Compound  Space group  Case  Functional  Remark  Result  observed
FeCoNi6  No. 166  -  SevenNet-l3i5 (machine-learned potential)  -  elastic stiffness constant C11 344.2 GPa; elastic stiffness constant C12 147.4 GPa; elastic stiffness constant C13 90.93 GPa; elastic stiffness constant C33 421.3 GPa; elastic stiffness constant C44 38.06 GPa  -
CdHg2Te3  No. 21  -  Stillinger-Weber (force field)  -  arithmetic mean of the Voigt and Reuss shear moduli 16.15 GPa; isotropic Young's modulus in the Voigt–Reuss–Hill (VRH) scheme 42.99 GPa  -
La2NiZnO6  R-3  -  DFT-PBEsol  doubtful  static dielectric constant κ 28  -
Al2Au  Fm-3m  on the lattice of Al2Cu  DFT-PBE  -  elastic stiffness constant C44 55.22 GPa; ν (Hill average) 0.392; longitudinal wave speed c_L in a polycrystal 5.382 km s⁻¹; v_t (polycrystal) 2.273 km s⁻¹; Debye temperature (elastic) 302.6 K  unstrained Al2Au (CaF2 type, Fm-3m): Debye temperature 297 K (calorimetric, from 1.4-4.2 K heat capacity, low-temperature calorimetry)
HfMoCN  No. 160  -  SevenNet-0 (machine-learned potential)  -  elastic stiffness constant C11 218.8 GPa; elastic stiffness constant C12 197.9 GPa; elastic stiffness constant C13 157.2 GPa; elastic stiffness constant C33 253.9 GPa; elastic stiffness constant C44 11.41 GPa  -
Ni5Pd  P-3m1  -  MACE-MPA-0 (machine-learned potential)  -  formation enthalpy 0.1 eV atom⁻¹  -
cubic SrF2  Fm-3m  -  revPBE  without LO-TO splitting  maximum zone-center phonon frequency (no LO-TO splitting) 260 1/cm  highest zone-centre phonon 383 cm⁻¹ (fluorite, 300 K)
NiCuAl2  No. 123  -  MACE-MPA-0 (machine-learned potential)  -  elastic stiffness constant C44 92.75 GPa  -
Pd3Ru  No. 221  -  DFT (r2SCAN)  -  longitudinal wave speed c_L in a polycrystal 5.322 km s⁻¹; v_t (polycrystal) 2.720 km s⁻¹; Debye temperature (elastic) 371.6 K  -
AsSbSe3  No. 160  -  DFT (LDA)  -  mean atomic volume 24 Å3/atom  -
MgZnO2  R-3m  R-3m order with 50% unlike pairs  MACE-MPA-0+D3(BJ) (machine-learned potential)  -  energy per atom referenced to the R-3m-ordered phase with 25% unlike pairs -3.953 meV per atom  -
Sn2C3Si3  No. 8  +2.25% uniaxial strain along [001]  SCAN  -  D(E) averaged from about 0.2 eV below to about 0.2 eV above E_F 0.138 states/eV per atom  -